Al4 As1 P3 (P3m1)
functional: r²SCAN+D3(BJ)
formation energy: -0.69 eV/atom

rhombohedral LaFeO₃, -1.2% (0001) biaxial strain
functional: PBEsol+DMFT
largest lasting moment of a d shell in the paramagnet: 4.622 μB
largest instantaneous moment of a d shell: 4.656 μB